Calculated properties

Te at the S site of a free-standing 2H-phase Janus WSSe monolayer by HSE06 (remark: such sites, shapes and spins missed their lab check) => net spin moment (charge 0) 0.0 μB, distance from the Te atom to its nearest neighbour, W (charge 0) 2.71 Å, Bader charge of the Te atom (charge 0) -0.20 e
amorphous organosilicate dielectric (SiCOH) with a CH2 bridge fraction of 0.25 (model composition Si32C16O48H32), one NH3 molecule, at one cell's bottleneck, in a ring of 10 Si, 3 C and 7 O atoms, centred 2.07 Å from the nearest atom of the undisturbed glass, closest contact H to O 1.94 Å by rev-vdW-DF2 on r2SCAN+rVV10 geometries (remark: not checked against measurements; the glass is a bond-switching model) => barrier to permeation (highest point of the easiest path through the glass, relative to the free gas) 0.45 eV, barrier to diffusion (highest point of the easiest path through the glass, relative to the lowest site) 0.91 eV
the gas-phase oxidative addition Pt(acac)2 + CH4 → PtH(acac)2(CH3), acac: acetylacetonate by PW6B95-D3(BJ)//ωB97X-D3(BJ) (remark: the same calculation in ωB97M-V missed its lab check on activation energies; a run didn't converge) => transition-state enthalpy at 298 K (relative to the separated reactants, singlet path, step 1 of 2) 162.2 kJ/mol
gaseous GaCl2(OiPr), name: dichloro(isopropoxo)gallium by binary-encounter-Bethe (BEB) theory on G0W0 levels//ωB97X-D3(BJ) (remark: not checked against measurements) => total electron-impact ionization cross section at 12 eV 0.150 Å², total electron-impact ionization cross section at 15 eV 2.06 Å², total electron-impact ionization cross section at 20 eV 6.49 Å², total electron-impact ionization cross section at 30 eV 12.7 Å², total electron-impact ionization cross section at 50 eV 17.9 Å², total electron-impact ionization cross section at 70 eV 19.1 Å²
hydroxylated monoclinic ZrO2(001), with 7.5 bridging OH per nm², surface O atom (bonded to 2 Zr, and to Si of the adsorbate; accepting an H bond from O; 0.1 Å below the adsorbate-free surface's top heavy atom) beside reacted SiMe3Cl (split into C3H9Si (on O) and Cl (on Zr)), coverage 0.93 per nm² by HSE06 ΔSCF on r2SCAN+rVV10 geometries (remark: its lab check passed, but had no case like this; other products may be lower) => core-level O 1s binding energy (from the vacuum level of the adsorbate-free surface, calibrated to one measured line) 536.00 eV, core-level O 1s binding-energy shift (relative to the substrate's own line) 0.95 eV
In-Ga-Zn oxide (amorphous, 3:2:1 metal atomic ratio), O atom (bonded to 1 In and 2 Ga; 3.27 Å from the defect) at an O vacancy holding one H (charge -1; as H on metal; the missing O was bonded to 4 In; nearest metals In at 1.9 Å, In at 2.1 Å, In at 2.4 Å, In at 2.9 Å and Ga at 3.5 Å) by r²SCAN (remark: such values missed their lab check; a learned potential made the glass; it may ionize in a larger cell; metals trap two of the electrons, and in HSE06 such forms are almost never as stable as charge +1) => quadrupole coupling C_Q of ¹⁷O 3.73 MHz, field-gradient asymmetry η 0.54
wurtzite ZnS with Cd on 4.17% of the cation sites, stress-free, one quasi-random Zn46Cd2S48 cell, single domain by r2SCAN+rVV10 => clamped-ion piezoelectric constant e33 -0.72 C/m², internal-strain part of the piezoelectric constant e33 0.95 C/m², clamped-ion elastic constant C33 184 GPa
amorphous ternary oxide containing indium and zinc in a mole ratio of 1 to 2, Zn atom (neighbours O at 1.94, 1.95, 2.01, 2.35 and 2.41 Å; nearest metal Zn at 3.00 Å; 2.47 Å from the defect) at interstitial H (charge +1; as a hydroxyl; nearest metals Zn at 2.4 Å, Zn at 2.5 Å, Zn at 2.5 Å, In at 2.6 Å and Zn at 2.6 Å) by LAK ΔSCF on r2SCAN geometries (remark: not checked against measurements; a learned potential made the glass; without the cell's charged background, about 0.2 eV higher per unit of positive charge) => core-level Zn 2p binding-energy shift (relative to its element's mean in the defect-free film) 0.09 eV
bond-breaking step SiH(CH3)3* → Si(CH3)3* + hydrogen adatom on molybdenum (110) with a preadsorbed CH3 density of 7.1 nm⁻², 1.12 nm² of surface per periodic cell by harmonic transition-state theory on r2SCAN+rVV10//rev-vdW-DF2 (remark: the same calculation in rev-vdW-DF2 missed its lab check on clean surfaces' barriers; may be too fast, as any rise to the separated fragments isn't counted) => log10 of the forward rate constant in s⁻¹ (200 °C) 7.1, log10 of the forward rate constant in s⁻¹ (300 °C) 7.8, log10 of the forward rate constant in s⁻¹ (400 °C) 8.2
elementary reaction MoO2Br2(ads) + SiI3(ads) → MoO2Br(ads) + SiBrI3(ads) on Si-terminated hex-MoSi2(10-11) by harmonic transition-state theory on optB88-vdW//rev-vdW-DF2 (remark: the same calculation in rev-vdW-DF2 missed its lab check on barriers; the surface itself rearranges; close to its periodic image, so may depend on the cell's size; further bonds break past the saddle) => log10 of the backward rate constant in s⁻¹ (300 °C, per site at unit coverages) 10.3
zinc blende GaAs, titanium on the gallium site, charge 0, spin 1/2, about D2d symmetry, nucleus: As with 4 Ga at 2.45 to 2.46 Å, 6.18 Å from the atom with the most spin, mean of 4 alike by DD-PBE0 on HSE06 geometries (remark: the isotropic part lacks core polarization) => isotropic ⁷⁵As hyperfine coupling a -1.88 MHz, axial ⁷⁵As hyperfine coupling b (A∥ = a + 2b) -0.77 MHz
amorphous ternary oxide containing gallium and zinc in a mole ratio of 1 to 5, O atom (bonded to 2 Ga and 1 Zn; to 2 Ga and 2 Zn without the defect; 2.58 Å from the defect) at an O vacancy (charge +2; the missing O was bonded to 1 Ga and 2 Zn; nearest metals Zn at 1.8 Å, Zn at 1.8 Å, Ga at 2.9 Å, Zn at 3.1 Å and Zn at 3.5 Å) by HSE06 on r2SCAN geometries (remark: such values missed their lab check; a learned potential made the glass; the sign means little, as η is near 1) => quadrupole coupling C_Q of ¹⁷O -4.47 MHz
adsorbate-free Pd(111), Cl atom (bonded to 3 Pd of the surface) of the adsorbed product of the step MoCl5 → MoCl4* + Cl*, adsorbate coverage of 0.95 per nm² by RPBE ΔSCF on r2SCAN+rVV10 geometries (remark: its lab check passed, but had no case like this; may be in another magnetic state; the product may have lower forms) => core-level Cl 2p3/2 binding energy (from the Fermi level, calibrated to one measured line) 198.04 eV
Ta4N5 (space group I4/m), diffusion of interstitial carbon, on the way C takes a site of N and pushes that atom out, at the highest saddle for diffusion along [001], C next to 1 N by r²SCAN => vibrational energy ħω of C in the fixed host (lower of two modes across the path) 71 meV, vibrational energy ħω of C in the fixed host (higher of two modes across the path) 110 meV
Sr/Ti co-substituted wurtzite GaN with cation-site fractions of 25% Sr and 25% Ti, zero stress, single Ga24Sr12Ti12N48 SQS, monodomain state by r²SCAN (remark: not checked against measurements) => elastic constant C11 207 GPa, elastic constant C12 114 GPa, elastic constant C13 95 GPa, elastic constant C33 197 GPa, elastic constant C44 58 GPa
gaseous AlMe3(NCMe), name: (acetonitrile)trimethylaluminium by binary-encounter-Bethe (BEB) theory on G0W0 levels//ωB97X-D3(BJ) (remark: not checked against measurements) => electron energy at the peak of the ionization cross section 68 eV
oxidation of the Ge–Ge bond in the Ge model cluster GeH2(OH)-GeH3 by aqueous H2SO5, 3 extra waters included explicitly, relative to the preassociated etchant at 1 M, multistep oxidation path by LC-ωPBE-D3(BJ)/SMD//B3LYP-D4 (remark: this method missed its lab check; the change with temperature is unreliable; B3LYP-D4 and ωB97M-V disagree, so the saddle may be misplaced; ωB97M-V's barriers for Ge and SiGe are far above those from measured etch rates) => log10 of the Eyring rate per bond in s⁻¹ (80 °C, 1 mol/L of preassociated etchant) -8.9, log10 of the Eyring rate per bond in s⁻¹ (130 °C, 1 mol/L of preassociated etchant) -7.2
amorphous ternary oxide containing indium and zinc in a mole ratio of 1 to 1, O atom (bonded to 2 In and 2 Zn; 2.70 Å from the defect) (the higher in coupling of 2 such) at an O vacancy with one H 4.6 Å away (charge -1; as H on metal; the missing O was bonded to 3 In and 1 Zn; the metals nearest to the vacant site are In at 1.7 Å, In at 2.3 Å, In at 2.5 Å, In at 2.5 Å and Zn at 3.5 Å) by HSE06 on r2SCAN geometries (remark: such values missed their lab check; a learned potential made the glass; it may ionize in a larger cell; metals trap two of the electrons, and in HSE06 such forms are almost never as stable as charge +1) => quadrupole coupling C_Q of ¹⁷O -1.85 MHz
HfZrO4 (space group Pc), Ta on Hf's site next to a vacancy of O, polar orthorhombic phase, Hf and Zr in alternate (001) planes, charge 0, spin 1/2, on the O site with 2 Hf and 2 Zr at a mean 2.19 Å, about C1 symmetry, nucleus: Zr with 6 O at 2.07 to 2.36 Å, 3.27 Å from the atom with the most spin by HSE06 (remark: hardly checked against measurements for such a metal; the isotropic part is numerically unsure by about 3 MHz; the isotropic part lacks core polarization) => principal ⁹¹Zr hyperfine value (smallest in size) 6.86 MHz, principal ⁹¹Zr hyperfine value (middle in size) 11.8 MHz, principal ⁹¹Zr hyperfine value (largest in size) 15.2 MHz
pristine anatase TiO2(101), O atom (bonded to 2 H, and to Ti of the surface; donating 2 H bonds to O) of intact adsorbed H2O, adsorbate coverage of 0.86 per nm² by r2SCAN+rVV10 => bond length O-H 0.97 Å, bond length O-Ti (to the surface) 2.25 Å, shortest hydrogen-bond length from H to its acceptor (donated to O) 2.28 Å, height above the adsorbate-free surface's top heavy atom 1.2 Å
Rh(111) slab, initially bare, with O surface coverage of 1.3 atoms per square nanometre, simulation cell with a 0.75 nm² cross-section parallel to the surface by r2SCAN+rVV10 (remark: its electronic state is in doubt; r2SCAN+rVV10's magnetism here may be an artefact) => mean Bader charge before the modification (surface Rh bonded to 1 O of the added atoms) -0.05 e, mean Bader charge after the modification (surface Rh bonded to 1 O of the added atoms) 0.21 e, mean length of the intact back bonds to Rh before the modification (surface Rh bonded to 1 O of the added atoms) 2.668 Å, mean length of the intact back bonds to Rh after the modification (surface Rh bonded to 1 O of the added atoms) 2.707 Å
gas-phase protolysis MnCp2 + CH3C(O)OH → Mn(CH3C(O)O)Cp + CpH by r2SCAN-D4//ωB97X-D3(BJ) (remark: the same calculation in ωB97M-V missed its lab check on activation energies; a ground state's spin is unsure) => activation enthalpy at 298 K (from separated reactants, sextet path) -30.7 kJ/mol
ordered Ga0.875Al0.125As (space group F-43m), titanium on the gallium site, ordered-alloy host, Wyckoff position 24g, coordinated by 4 As atoms (mean bond length 2.46 Å) by HSE06 => distance from the Ti atom to its nearest neighbour, As (charge +1) 2.47 Å, displacement of the Ti atom from the lattice site (charge +1) 0.07 Å, distance from the Ti atom to its nearest neighbour, As (charge -1) 2.53 Å, displacement of the Ti atom from the lattice site (charge -1) 0.01 Å
In-Ga-Zn oxide (amorphous, 2:1:2 metal atomic ratio), O atom (bonded to 3 In; 2.85 Å from the defect) at an O vacancy holding one H (charge -1; as H on metal; the missing O was bonded to 3 In and 1 Ga; nearest metals Ga at 1.8 Å, In at 2.2 Å, In at 2.4 Å, In at 2.5 Å and Ga at 3.4 Å) by LAK on r2SCAN geometries (remark: such values missed their lab check; a learned potential made the glass; it may ionize in a larger cell; metals trap two of the electrons, and in HSE06 such forms are almost never as stable as charge +1; the sign means little, as η is near 1) => quadrupole coupling C_Q of ¹⁷O 1.87 MHz
monoclinic HfO2 (space group P21/c), Ti on Hf's site next to interstitial N, charge +2, spin 1/2, about C1 symmetry, nucleus: Hf with 7 O at 2.03 to 2.29 Å and 1 N at 2.93 Å, 2.93 Å from the atom with the most spin by HSE06 (remark: the isotropic part lacks core polarization) => isotropic ¹⁷⁷Hf hyperfine coupling a 19.2 MHz, axial ¹⁷⁷Hf hyperfine coupling b (A∥ = a + 2b) 1.41 MHz
bare C54-phase TiSi2(001), Co atom (in C3CoO3; bonded to 3 C, and to 2 Si and Ti of the surface) of reacted Co(CO)3(NO) (split into C3CoO3 (on Si and Ti), N (on Si and Ti) and O (on Si and Ti)), adsorbate coverage of 0.64 per nm² by RPBE ΔSCF on r2SCAN+rVV10 geometries (remark: its lab check passed, but had no case like this; the thin slab distorts; the surface is metastable, as it has a lower form; its calibration, in a metal, may not carry over; other products may be lower; less sure for a transition metal in a compound) => core-level Co 2p3/2 binding energy (from the Fermi level, calibrated to one measured line) 779.98 eV
ordered AlSb0.5As0.5 (space group P-4m2), zinc on the aluminum site, ordered alloy, under the most favorable growth conditions for the defect, Δμ_Zn = 0 eV and Δμ_Al = -0.37 eV relative to the elemental phases by r2SCAN+rVV10 with HSE06 band edges (remark: not converged with the cell's size; not checked against measurements) => formation energy with Fermi level at valence band top (charge 0) 0.84 eV
amorphous SiO2 with 4.1 F per nm², C atom (bonded to 3 H and N; one of 2 alike) of intact adsorbed HNMe2, coverage 0.69 per nm² by r2SCAN ΔSCF on r2SCAN+rVV10 geometries (remark: its lab check passed, but had no case like this; one small patch, and a learned potential made the glass; the surface is metastable, as it has a lower form) => core-level C 1s binding energy (from the vacuum level of the adsorbate-free surface, calibrated to one measured line) 292.33 eV
reaction Al(Me-amd)I* → Al(Me-amd)* + I* on Al-terminated NiAl(100), Me-amd: N,N'-dimethylacetamidinate by harmonic transition-state theory on rev-vdW-DF2 (remark: this method missed its lab check on barriers) => log10 of the forward rate constant in s⁻¹ (200 °C) 8.2, log10 of the forward rate constant in s⁻¹ (300 °C) 9.0, log10 of the forward rate constant in s⁻¹ (400 °C) 9.6, log10 of the backward rate constant in s⁻¹ (300 °C, per site at unit coverages) 6.9
initially bare 4H-SiC(11-20) slab + 1.9 Cl nm⁻², simulation cell with a 1.07 nm² cross-section parallel to the surface by RPBE//r2SCAN+rVV10 (remark: r2SCAN+rVV10 missed its lab check on level shifts) => shift of the vacuum level from the unmodified surface (against the potential deep in the slab) 0.31 eV
amorphous ternary oxide containing indium and gallium in a mole ratio of 1 to 1, In atom (bonded to 5 O and 1 H; to 6 O without the defect; 2.42 Å from the defect) at an O vacancy holding one H (charge -1; as H on metal; the missing O was bonded to 3 In and 1 Ga; nearest metals In at 1.6 Å, Ga at 1.7 Å, In at 2.4 Å, In at 2.4 Å and Ga at 3.6 Å) by LAK on r2SCAN geometries (remark: such values missed their lab check, which had only other elements; a learned potential made the glass; metals trap two of the electrons, and in HSE06 such forms are almost never as stable as charge +1; the sign means little, as η is near 1) => quadrupole coupling C_Q of ¹¹⁵In 209 MHz
interstitially incorporated Sn in H-containing amorphous SiOCN (11% H), net charge +1, Fermi energy at midgap, cell average over ground-state sites by PBEsol on r2SCAN geometries (remark: not checked against measurements; the glass is a bond-switching model) => solution energy (against bulk Sn) 2.43 eV, solution energy (against a free Sn atom) -1.14 eV